First-principles data

Within DFT (r2SCAN), phosphorus at the Σ9 (221)[11̄0] symmetric tilt grain boundary in fcc rhodium (substituting on the most open Rh site, one solute atom per 0.87 nm²) (remark: this method missed its lab check) is found to have an impurity segregation energy with respect to the substitutional position in bulk Rh (negative = attractive) of -0.89 eV.